Computed values

Formula	Case	Functional	Remark	Result
pristine rhodium (111) substrate	Cl atom (in Cl2Si; bonded to Si) of reacted SiHCl3 (split into Cl2Si (on Rh), H (on Rh) and Cl (on Rh)), 1.01 nm⁻² coverage	PBEsol ΔSCF on r2SCAN+rVV10 geometries	not checked against measurements; other products may be lower	Cl 2p3/2 BE shift (after adding the work function of the surface without adsorbates, reference: Cl attached to Si in SiHCl3 vapor) -2.41 eV
ZnO(10-10) (wurtzite), hydroxylated, with 3.0 terminal OH/nm², 3.0 bridging OH/nm² and 3.0 H2O/nm²	Cl atom (in ClH2Si; bonded to Si) of the adsorbed product of the step O-H* + SiH2Cl2 → O-SiH2Cl* + HCl, 0.75 nm⁻² coverage	r2SCAN ΔSCF on r2SCAN+rVV10 geometries	not checked against measurements; the product may have lower forms	Cl 2p3/2 core-electron binding energy shift (ΔCEBE) relative to Cl bound to Si in an isolated SiH2Cl2 molecule -1.95 eV; initial-state component of the Cl 2p3/2 binding energy shift with respect to Cl bound to Si in gaseous SiH2Cl2 -0.73 eV; electronic relaxation part of the chlorine 2p3/2 XPS shift, referenced to Cl attached to Si in SiH2Cl2 vapour -1.22 eV
surface-hydroxylated m-HfO2(001) (7.6 OH_br/nm²)	Cl atom (in AlCl2; bonded to Al, and to Hf of the surface; accepting an H bond from O) of the adsorbed product of the step O-H* + AlCl3 → O-AlCl2* + HCl, 0.95 nm⁻² coverage	HSE06 ΔSCF on r2SCAN+rVV10 geometries	not checked against measurements; the product may have lower forms	Cl 2p3/2 core-electron binding energy shift (ΔCEBE) relative to Cl bound to Al in an isolated AlCl3 molecule -2.65 eV
partially F-terminated AlN(0001) (three F to every four top Al atoms)	Cl atom (bonded to Al of the surface) of reacted SiMe3Cl (split into C3H9Si (on F) and Cl (on Al)), 1.00 nm⁻² coverage	r2SCAN ΔSCF on r2SCAN+rVV10 geometries	not checked against measurements; the slab has an unscreened polarization field; other products may be lower	ΔBE(Cl 2p3/2) relative to gas-phase (CH3)3SiCl (Cl bonded to Si) -0.62 eV; initial-state part of the Cl 2p3/2 shift (relative to Cl bonded to Si in gaseous SiMe3Cl) 0.78 eV; final-state (screening) part of the Cl 2p3/2 shift (relative to Cl bonded to Si in gaseous SiMe3Cl) -1.40 eV